At the r²SCAN and HSE06 level, SrRuTeO6 [P312, #149] shows an electronic permittivity of 3.94, an ionic permittivity of 6.13, a refractive index of 1.99, a birefringence of 0.381, a reflectance below the gap of 0.109 and an electronic polarisability of 15.1 Å³ per formula unit.
According to HSE06, SrBiNbO6 [P-31c, #163] has an electronic permittivity of 4.12, a refractive index of 2.03, a birefringence of 0.435, a reflectance below the gap of 0.115 and an electronic polarisability of 16.7 Å³ per formula unit.
According to r²SCAN and r²SCAN+rVV10, TlGeS2 [Pnma] has an electronic permittivity of 7.16, an ionic permittivity of 20.7, a refractive index of 2.68, a birefringence of 0.068, a reflectance below the gap of 0.208 and an electronic polarisability of 16.3 Å³ per formula unit.
At the HSE06 level, erbium oxysulfide [P-3m1, #164] shows an electronic permittivity of 4.56, a refractive index of 2.14, a birefringence of 0.013, a reflectance below the gap of 0.131 and an electronic polarisability of 10.2 Å³ per formula unit.
According to HSE06, Na5Gd4Si4O16F [I-4, #82] has an electronic permittivity of 2.92, a refractive index of 1.71, a birefringence of 0.010, a reflectance below the gap of 0.069 and an electronic polarisability of 34.7 Å³ per formula unit.
At the HSE06 level, Ga7Te10 [R32, #155] shows an electronic permittivity of 8.53, a refractive index of 2.92, a birefringence of 0.110, a reflectance below the gap of 0.240 and an electronic polarisability of 91.3 Å³ per formula unit.
According to HSE06, Nd3SbO7 [Cmcm, #63] has an electronic permittivity of 3.93, a refractive index of 1.98, a birefringence of 0.024, a reflectance below the gap of 0.109 and an electronic polarisability of 18.7 Å³ per formula unit.
At the r²SCAN and HSE06 level, Ba2Nd2Cu2Ti2O11 [P4/mmm, #123] (remark: has imaginary modes) shows an electronic permittivity of 4.98, a refractive index of 2.23, a birefringence of 0.121, a reflectance below the gap of 0.145, an electronic polarisability of 32.9 Å³ per formula unit and a highest polar longitudinal frequency of 765 cm-1.
According to HSE06, LiAsF6·H2O [Imma, #74] has an electronic permittivity of 1.92, a refractive index of 1.39, a birefringence of 0.013, a reflectance below the gap of 0.026 and an electronic polarisability of 6.69 Å³ per formula unit.
At the r²SCAN level, SrCaZnF6 [P-31c, #163] shows an electronic permittivity of 2.10, an ionic permittivity of 6.28, a refractive index of 1.45, a birefringence of 0.027, a reflectance below the gap of 0.033 and an electronic polarisability of 8.89 Å³ per formula unit.
At the r²SCAN level, K2S2O6 [P321] (remark: has imaginary modes) shows an electronic permittivity of 2.19, a refractive index of 1.48, a birefringence of 0.060, a reflectance below the gap of 0.037, an electronic polarisability of 11.7 Å³ per formula unit and a highest polar longitudinal frequency of 1286 cm-1. As measured, K2S2O6 (P321) has a refractive index of 1.455 (trigonal).
At the HSE06 level, BaMnAlF7 [C2/c, #15] shows an electronic permittivity of 2.23, a refractive index of 1.49, a birefringence of 0.005, a reflectance below the gap of 0.039 and an electronic polarisability of 8.97 Å³ per formula unit.
At the r²SCAN and r²SCAN+rVV10 level, KLaSiS4 [P2_1, #4] shows an electronic permittivity of 4.39, an ionic permittivity of 6.96, a refractive index of 2.10, a birefringence of 0.250, a reflectance below the gap of 0.125 and an electronic polarisability of 22.5 Å³ per formula unit.
According to HSE06, RbLaMo2O8 [P4/nnc, #126] has an electronic permittivity of 3.32, a refractive index of 1.82, a birefringence of 0.010, a reflectance below the gap of 0.085 and an electronic polarisability of 20.5 Å³ per formula unit.
According to r²SCAN and r²SCAN+rVV10, S4I2O15 [P1] has an electronic permittivity of 3.21, an ionic permittivity of 5.42, a refractive index of 1.79, a birefringence of 0.342, a reflectance below the gap of 0.080 and an electronic polarisability of 30.1 Å³ per formula unit.
At the r²SCAN and r²SCAN+rVV10 level, LuSBr [Pmmn] shows an electronic permittivity of 4.44, an ionic permittivity of 5.14, a refractive index of 2.11, a birefringence of 0.265, a reflectance below the gap of 0.127 and an electronic polarisability of 10.5 Å³ per formula unit.